{"compound": "Y2Ti4O11", "space_group": "C2/c", "method": "hybrid DFT (HSE06)", "calculated band-gap energy [eV]": 4.88}
{"compound": "Mg2SiS4", "space_group": "I-42m", "method": "DFT (r2SCAN)", "bulk elastic modulus [GPa]": 39}